At the DFT (PBEsol) level, CsKLaBiS4 [P2/m] (in the unit cell of CsKLaBiSe4) shows an electron effective mass of 0.36 electron masses.
According to BEEF-vdW, Sr2TaNO3 [Immm] (remark: doubtful) has an electron effective mass of 0.27 electron masses.